Simulation summary

transition state for gas-phase ligand exchange between IrHF$_{5}$ and AlH$_{3}$ to give IrH$_{2}$F$_{4}$ and AlH$_{2}$F, quartet path, step 1 of 2 / ωB97X-D3(BJ) / distance between the Al and F atoms that become bonded in the reaction: 1.79 angstrom / Al-F MBO (bond formed on reaction): 0.69
product-side complex on the gas-phase ligand-exchange pathway from RuHF$_{4}$ + AlH$_{3}$ to RuH$_{2}$F$_{3}$ + AlH$_{2}$F, quartet / ωB97X-V / distance between the Al and F atoms that become bonded in the reaction: 1.83 angstrom / Al-F MBO (bond formed on reaction): 0.57
product-side complex of the vapor-phase ligand exchange MoF$_{5}$ + Al(N(CH$_{3}$)$_{2}$)3 → Mo(N(CH$_{3}$)$_{2}$)F$_{4}$ + Al(N(CH$_{3}$)$_{2}$)2F, doublet / ωB97X-D3(BJ) / distance between the Al and F atoms that become bonded in the reaction: 1.67 angstrom / Al-F MBO (bond formed on reaction): 1.06
transition state for gas-phase ligand exchange between SiF(CH$_{3}$)$_{3}$ and Al(CH$_{3}$)$_{3}$ to give Si(CH$_{3}$)$_{4}$ and Al(CH$_{3}$)$_{2}$F, singlet path / ωB97X-D3(BJ) / interatomic distance R(Al-F) of the incipient bond: 1.80 angstrom / Mayer bond order of the incipient Al···F bond: 0.57